DFT results

amorphous In-Ga-Zn oxide (In:Ga:Zn = 5:1:3), Ga atom (neighbours O at 1.84, 1.90, 1.90, 2.03 and 2.06 Å; nearest metal In at 3.00 Å), defect-free, quenched sample 3
functional: r²SCAN
remark: not checked against measurements; a learned potential made the glass
Ga 1s BE shift (initial state only) vs. mean Ga BE of the defect-free film: 0.24 eV

S substituting for Ni at the Σ3 (112)[1-10] symmetric tilt grain boundary in CsCl-type NiAl, one solute atom per 0.80 nm²
functional: r²SCAN
remark: not checked against measurements
solute-induced change in the work of separation per solute atom in the Rice-Wang model, lowest-energy site on either fracture surface (negative = embrittling): -3.26 eV
change in ideal work of separation per area, solute in its most stable free-surface site on either side: -0.65 J/m²
surface segregation energy from a substitutional site in bulk NiAl, solute at its most stable site on either fracture surface (negative if bound): -4.05 eV

rutile SnO2 in P4_2/mnm, hydrogen interstitial (H_i), lowest-energy structure on the migration pathway
functional: r²SCAN
remark: not checked against measurements
minimum principal component of the elastic dipole tensor, charge state +1, Fermi level at the valence band maximum (positive for expansion): -2.8 eV
intermediate principal component of the defect elastic dipole in charge state +1, Fermi energy at the valence-band maximum, positive for a defect that expands the host: 2.9 eV
P_max(q = +1, EF = E_VBM), largest eigenvalue of the elastic dipole tensor (positive = expansion): 7.9 eV

the reaction Ru(cymene)(tmm)* → Ru(tmm)* + cymene* on Ru(0001), cymene: p-cymene, tmm: trimethylenemethane
functional: harmonic transition-state theory on RPBE//rev-vdW-DF2
remark: DFT didn't follow the whole path; the saddle is mainly another motion than the bond's breaking
common logarithm of the rate constant of the back reaction in s⁻¹ per site, at 300 °C and unit coverages: -11.4
log10 of the probability of reaction per surface impingement from the gas at 300 °C: -20.0

Te-doped InP (F-43m, 6.25% of P sites substituted, 1.2×10²¹ cm⁻³), periodic impurities in the neutral charge state, lattice vectors from r2SCAN+rVV10 before doping
functional: r²SCAN
remark: not checked against measurements; rough, as the carriers share unlike valleys
average linear lattice strain if the cell were allowed to relax: 0.944 %
relative change in lattice parameter per unit dopant concentration: 7.70 Å3
calculated shift in band-gap energy when only the dopants' lattice strain is included: -0.165 eV

H loss from GaH(NH2)2⁺ to give Ga(NH2)2⁺ in the gas phase
functional: ωB97M-V//ωB97X-D3(BJ)
remark: not checked against measurements
ΔE of dissociation at 0 K: 1.22 eV

In-Ga-Zn oxide (amorphous, 1:3:6 metal atomic ratio), O atom (bonded to 2 Ga and 1 Zn; 2.91 Å from the defect) at interstitial H (charge +1; as a hydroxyl; nearest metals Zn at 2.5 Å, Zn at 2.5 Å, In at 2.7 Å, Ga at 2.9 Å and Zn at 3.0 Å)
functional: r²SCAN
remark: such values missed their lab check; a learned potential made the glass; the structure isn't a minimum in HSE06
¹⁷O NMR quadrupolar coupling parameter C_Q: -4.70 MHz
EFG asymmetry parameter η: 0.81

gas-phase reaction Si(OMe)3(dmp) → Si(OMe)3 + dmp, dmp: 3-dimethylaminopropyl
functional: CCSD(T)//PBE0-D3(BJ)
remark: not checked against measurements
bond dissociation energy at 298 K (as an enthalpy): 395.6 kJ mol⁻¹

rock-salt MgO, carbon dopant on an oxygen site (C_O), charge +2, spin 1, about C2v symmetry, nucleus: C with 1 O at 1.39 Å and 4 Mg at 2.10 to 2.30 Å, part of the defect and with the most spin
functional: PBEsol on HSE06 geometries
remark: this charge is never the stable one
isotropic ¹³C hyperfine coupling constant: 39.2 MHz
dipolar ¹³C hyperfine coupling constant T (A∥ = a_iso + 2T): -33.0 MHz
net unpaired spin inside the atomic Voronoi polyhedron: 1.243 electrons

fluorinated m-HfO2(-111), F areal density 18.3 × 10¹⁴ cm⁻², top Hf atom (originally bonded to already come out onto the surface, 6.3 Å from its site, and has 6 F) carrying 1 CH3CN, surface: rebuilt, cell area: 1.31 nm²
functional: r2SCAN+rVV10
remark: the surface has many rebuilt forms, and lower ones may exist; the surface is metastable, as it has a lower form
Bader partial charge on the hafnium atom: 2.86 e
Σq_Bader over the ligands: 0.12 e
outward displacement of the Hf atom: -0.57 Å
minimum bond length of the Hf atom to the surface: 2.09 Å
residual coordination number of the Hf atom to the surface: 4

clean (110) surface of RuAl, O atom (bonded to C, and to Al and Ru of the surface) of intact adsorbed CF3COOH, at a coverage of 1.00/nm²
functional: PBEsol ΔSCF on r2SCAN+rVV10 geometries
remark: its lab check passed, but had no case like this
EB(O 1s) (EF = 0, calibrated to one experimental line): 531.56 eV

RhCl(CO)2* dissociation to Rh(CO)2* + Cl* on the RhAl(110) surface exposing both Al and Rh
functional: harmonic transition-state theory on r2SCAN+rVV10//rev-vdW-DF2
remark: the same calculation in rev-vdW-DF2 missed its lab check on barriers; it probably has a faster way to split; no saddle was found on the path
log10 k_fwd (s⁻¹) at 200 °C: 12.5
log10 k_fwd (s⁻¹) at 300 °C: 12.8
log10 k_fwd (s⁻¹) at 400 °C: 13.0
common logarithm of the rate constant of the back reaction in s⁻¹ per site, at 300 °C and unit coverages: 5.6
log10 of the probability of reaction per surface impingement from the gas at 300 °C: 0.0

diamond cubic Si, nitrogen–zinc defect pair (N_Si–Zn_Si), charge -1, atom: N with 3 Si at 1.86 Å, part of the defect
functional: r2SCAN ΔSCF
remark: such values missed their lab check; one k-point can split like atoms by about 0.3 eV
N 1s core-level shift with respect to N_Si in the -1 charge state: 0.58 eV
initial-state component of the N 1s XPS chemical shift, referenced to nitrogen substituting for silicon in the -1 charge state: 0.56 eV
final-state contribution to the N 1s core-level shift relative to N on the Si site in charge state -1: 0.02 eV

zinc-blende CdS in F-43m, tin dopant on a sulfur site (Sn_S), using elemental reference phases for the atomic chemical potentials
functional: rev-vdW-DF2 with HSE06 band edges
remark: not checked against measurements
formation energy with the Fermi level at midgap: 3.49 eV
energetically most favorable charge state, Fermi level halfway between VBM and CBM: 1 e

atomic F adsorbate on the Si termination of IrSi(011) (b < a < c)
functional: rev-vdW-DF2
d(F_ads–Si_surf), shortest: 1.62 Å

wurtzite AlN with Si on 6.25% of the cation sites and compensating vacancies on 2.08% of the cation sites, (0001) film at +3% biaxial strain, one quasi-random Al44Si3N48 cell
functional: r2SCAN+rVV10
remark: not checked against measurements
piezoelectrically stiffened longitudinal sound velocity along the c axis: 10.36 km/s

gas-phase dissociation Ru(C4H6)⁺ → Ru⁺ + 1,3-C4H6, ligand: butadiene
functional: ωB97M-V//ωB97X-D3(BJ)
remark: not checked against measurements; unsure, as CCSD(T) disagrees; an atom's spin-orbit lowering may be too small
ΔE of dissociation at 0 K: 2.88 eV

initially bare Si0.5Ge0.5(100), with buckled dimers (p(2×2)), after adsorbing 0.8 HF per nm², periodic surface cell, 1.23 nm² in area
functional: rev-vdW-DF2//r2SCAN+rVV10
remark: one random arrangement of the alloy; r2SCAN+rVV10 missed its lab check on level shifts
E_vac(modified) − E_vac(unmodified), each relative to the potential deep in the slab: 0.12 eV

a single Mo adatom on Re(0001)
functional: RPBE
remark: the same calculation in r2SCAN+rVV10 missed its lab check on barriers
lowest hopping diffusion barrier: 0.310 eV

interstitial N in a stack of orthorhombic Hf0.5Zr0.5O2 between TiN(111) electrodes with 5.6 more O per nm², 1.5 Å from the outermost atomic plane of the electrode at interface 1, 6.3×10¹³ cm⁻²
functional: PBEsol
remark: one site in one model; the defect moves or rebonds away from this site
electron transfer to the electrode from the defect (QTAIM/Bader), number of electrons: -0.34
QTAIM atomic charge of N: -1.73 e

In-Ga-Zn oxide (amorphous, 3:1:1 metal atomic ratio), O atom (bonded to 3 In and 1 Zn; 3.14 Å from the defect) at an O vacancy (charge 0; the missing O was bonded to 2 In and 2 Zn; nearest metals In at 1.8 Å, Zn at 2.0 Å, Zn at 2.1 Å, In at 2.4 Å and Zn at 3.2 Å)
functional: HSE06 on r2SCAN geometries
remark: such values missed their lab check; a learned potential made the glass
¹⁷O NMR quadrupolar coupling parameter C_Q: 3.22 MHz

In-Ga-Zn oxide (amorphous, 1:1:4 metal atomic ratio), Zn atom (bonded to 4 O; 3.43 Å from the defect) at an O vacancy (charge +2; the missing O was bonded to 2 In and 2 Zn; nearest metals Zn at 2.4 Å, In at 2.4 Å, In at 2.4 Å, Zn at 2.9 Å and Zn at 3.4 Å)
functional: r²SCAN
remark: not checked against measurements; a learned potential made the glass; without the cell's charged background, about 0.2 eV higher per unit of positive charge; with the core hole its sign may differ
Zn 1s BE shift (initial state only) vs. mean Zn BE of the defect-free film: -0.45 eV
Zn 1s BE shift (initial state only, same atom, defective minus pristine): 0.02 eV

Mo in Im-3m, under uniaxial tension along [210], all other stress components relaxed
functional: r²SCAN
lowest phonon frequency at 12.5% tensile strain (small-supercell wavevectors, translational modes excluded, negative if imaginary): 2.76 THz

the gas-phase reaction ZrCl(OMe)3 → ZrCl(OMe)2 + OMe
functional: a collision-limit estimate on CCSD(T)//PBE0-D3(BJ)
remark: not checked against measurements
maximum possible log10 k∞ at 200 °C, k∞ in s⁻¹: -32.9
maximum possible log10 k∞ at 300 °C, k∞ in s⁻¹: -23.6
maximum possible log10 k∞ at 400 °C, k∞ in s⁻¹: -17.1

SiC adsorbed on the (110) facet of Al3Ta with Al as the terminating layer
functional: rev-vdW-DF2
d(C_ads–Al_surf), shortest: 1.94 Å
d(C_ads–Ta_surf), shortest: 2.35 Å
d(Si_ads–Al_surf), shortest: 2.54 Å
d(Si_ads–Ta_surf), shortest: 2.89 Å
internal C-Si bond length of the adsorbate: 1.83 Å

CaSi in Cmcm, carbon dopant on a silicon site (C_Si)
functional: RPBE + defect scattering theory
remark: not checked against measurements
direction-averaged residual resistivity per atomic percent in the dilute limit: 13.0 μΩ cm per at.%

the aqueous cleavage of the P-O bond of PO(OH)2-OSi(OH)3 (a cluster model of phosphosilicate glass) by water (helped by H3PO4), 3 further explicit waters, etchant at 1 mol/L, associative path
functional: r2SCAN-D4/SMD//B3LYP-D4
remark: this method missed its lab check
overall free-energy barrier ΔG‡ (25 °C, largest climb from the reactants or any earlier minimum): 104.3 kJ mol⁻¹
log10 of the per-bond transition state theory rate in s⁻¹ at 25 °C in 1 M etchant: -5.5

ScRhSi in Pnma, r2SCAN structure, axes b < a < c
functional: LAK + Boltzmann transport with a constant relaxation time
remark: the same calculation in r2SCAN missed its lab check on Hall coefficients for a constant mean free path; the mean Hall coefficient's sign depends on the scattering that is assumed
ordinary Hall coefficient R0 at 295 K in a weak field parallel to a (negative for electron-like carriers): 2.06 ×10⁻¹⁰ m³/C
low-field Hall coefficient R0 for H ∥ b at T = 295 K: 1.49 ×10⁻¹⁰ m³/C
ordinary Hall resistivity per unit field ρH/B at 295 K for weak B along c (negative for electron-like conduction): -3.29 ×10⁻¹⁰ m³/C
295 K ordinary Hall coeff. (low field, avg. over directions, − for electrons, + for holes): 0.085 ×10⁻¹⁰ m³/C

V_O with 2 added H near the a-HfO2/a-In2O3 interface, depth in a-HfO2 = 5.4 Å, relative to interface 1
functional: TASK
remark: one site in one model; shallow levels aren't counted; the passivant doesn't stay bonded at the defect; a nearby site is lower; a lower state of another sort isn't counted
most stable defect charge state with the Fermi energy at the amorphous In2O3 valence-band edge: 4 e
q at EF = E_CBM of amorphous In2O3: 2 e

gaseous BH2(vinyl)
functional: PBE0-D3(BJ)
dipole moment: 1.33 D
E_HOMO: -8.51 eV
calculated HOMO-LUMO energy gap: 6.41 eV
zero-point energy (ZPE): 164.7 kJ mol⁻¹
standard molar entropy at 298 K: 265 J/(mol K)
ω of the strongest IR band (harmonic): 2653 cm^-1

bare W(110), ordered monolayer of the carboxylic acid C19H38O2 (R-COOH → RCOO* + ½ H2, R = octadecyl), 3.54 molecules per nm², 1 per cell
functional: optB88-vdW on rev-vdW-DF2 geometries
remark: not checked against measurements; noisy by about 0.05 eV
work function of the unfunctionalized surface: 5.06 eV

P42/nmc tetragonal Hf0.75Zr0.25O2, Sr on 3.12% of cation sites, compensating O vacancies on 1.56% of O sites, unstressed, disorder represented by a single Hf23Zr8SrO63 quasirandom cell
functional: r2SCAN+rVV10
remark: not checked against measurements; the tetragonal cell is distorted, and is tetragonal only on average
bulk modulus (Voigt–Reuss–Hill average): 220 GPa
Hill-averaged shear modulus: 89 GPa